First-principles data

Zn(C2H5)* dissociation into Zn* and C2H5* on Cu(111); optB88-vdW//rev-vdW-DF2 (remark: this method puts whole depositions too far uphill); reaction energy with each species adsorbed separately: 0.61 eV
reaction SiICH2CHCH2* → CH2CHCH2* + SiI* on Si-terminated IrSi(011) (axes b < a < c); RPBE//rev-vdW-DF2 (remark: not checked against measurements; an adsorbate has partly split); reaction energy with each species adsorbed separately: 0.18 eV
Si0.5Ge0.5(100)-(2×1), with one H on each dimer atom, reaction BuSH → SBu* + H* (by S-H scission, opening one of the surface's Si-Ge bonds; BuSH = butanethiol), 1.22 nm² cell; optB88-vdW//r2SCAN+rVV10 (remark: not checked against measurements; one random arrangement of the alloy); reaction energy before product desorption, relative to the separated reactants: -0.83 eV
bare Mo(110) surface, reaction C3H7Si* → C3H7* + Si* at a full inhibitor layer of trichloro(propyl)silane (bound by Si(nPr)Cl3 → SiC3H7* + 3 Cl*; 2.0 per nm²), 1.54 nm² cell; RPBE//r2SCAN+rVV10 (remark: r2SCAN+rVV10 missed its lab check on layers' densities and losses; other bonds change too; the products may lie far above their lowest places); energy of reaction to the adsorbed products: 1.81 eV
(0001) surface of β-Si3N4 with 6.0 OH and 6.0 NH groups per square nanometre, reaction N-H* + HfI4 → N-HfI3* + HI, 1.50 nm² cell; rev-vdW-DF2//r2SCAN+rVV10 (remark: not checked against measurements; other bonds change too; the slab has a lower form); reaction energy before product desorption, relative to the separated reactants: 0.16 eV; reaction energy to the fully separated products, referenced to the separated reactants: 0.50 eV; reaction energy for desorption of the gaseous product: 0.34 eV
Si36O75H6 model of amorphous SiO2 with a 1:6 OH-to-Si ratio, reaction Si-OH + H2O → Si-OH + H2O of one molecule with one Si-OH bond, at one 1.62 Å bond picked for a low transition state, with the attacked Si bonded to 4 O, and the leaving O to 1 H and 1 Si at an angle of 114° to the bond; PBE0-D3(BJ) on r2SCAN+rVV10 geometries (remark: the same calculation in r2SCAN+rVV10 missed its lab check on reaction energies; the glass is a bond-switching model; an exchange, so it measures only a rearrangement of the glass); energy of reaction (referenced to the free gas and pristine glass, with the byproduct desorbed to the gas phase, negative when favorable): -0.07 eV
O-transfer step from adsorbed CHCHO to the Ru(10-15) surface, CHCHO* → C2H2* + O*; r2SCAN+rVV10//rev-vdW-DF2 (remark: not checked against measurements); reaction energy with each species adsorbed separately: -1.17 eV
the reaction CH3OH* → CH3O* + H* on W(110); rev-vdW-DF2 (remark: not checked against measurements); reaction energy with each species adsorbed separately: -1.48 eV